| formula | space group | case | method | result | lab value |
|---|---|---|---|---|---|
| rhombohedral Ni<sub>6</sub>Fe | R-3, rhombohedral | (10-11) face, 12.3 Å film | PBEsol+DMFT | largest lasting moment of a d shell in the paramagnet 2.587 μB; largest instantaneous moment of a d shell 2.782 μB | - |
| clinoenstatite-type magnesium metagermanate | - | B substitutional on Ge (B<sub>Ge</sub>), 25% B | PBEsol+D3(BJ) | net spin moment of the cell 1 μB; largest spin moment on one atom 0.417 μB | - |
| tetragonal SnGaPd<sub>2</sub>Sr | P4/nmm, tetragonal | - | DFT (PBEsol) | density of states within about 0.2 eV of the Fermi level 0.568 states/eV per atom | - |
| A-type yttrium oxide | P-3m1, trigonal | Cd substitutional on Y (Cd<sub>Y</sub>), 1 in 18 | DFT (PBEsol) | calculated widest gap near the Fermi level 3.818 eV; calculated gap between filled and empty levels 0.000 eV | undoped Y2O3 (cubic, Ia-3): band gap = 5.6 eV |
| wurtzite MgTe | P63mc | Re substituting for Mg, 1 in 24 | WC | net spin moment of the cell 5 μB; largest spin moment on one atom 3.694 μB | - |
| orthorhombic Ni<sub>2</sub>Pt<sub>3</sub>Co<sub>3</sub> | Immm, orthorhombic | (100) face, 3.6 Å film | EAM (force field) | surface energy 2.6 J/m2 | - |
| Ir2Co4Pt | Imm2 | (100) surface, 6.5 Å film | DFT (PBEsol) | mean distance to the nearest neighbour 2.458 Å; distance between the film's outermost nuclei 5.214 Å; shortest distance between two atoms 2.399 Å | - |
| orthorhombic ordered Sc<sub>0.75</sub>In<sub>0.25</sub>N | Cmmm, orthorhombic | Zr substitutional on Sc (Zr<sub>Sc</sub>) (site 3 of 3), 1 in 12 | DFT (PBEsol) | calculated widest gap near the Fermi level 0.573 eV; calculated gap between filled and empty levels 0.000 eV | - |